Within r2SCAN, famatinite Cu3SbS4 (space group I-42m) (+2.4% isotropic strain within the (100) plane) is found to have a lowest optical-branch frequency at the BZ center (negative for an imaginary mode) of 74.17 1/cm.